CsGaTe2 [C2] by B3PW91 => calculated bandgap energy 2.67 eV